r2SCAN meta-GGA run on hcp Co (P63/mmc), (0001) surface, 18.1 Å film finished: magnetic moment = 1.79 μ_B/atom